{"compound": "NiTiSi₂", "space_group": "P4/mmm", "system": "neutral nickel antisite on the silicon site, 32-atom cell, chemical potentials of the pure elements", "method": "PET-OMat-S (machine-learned potential)", "E_f [eV]": -0.78}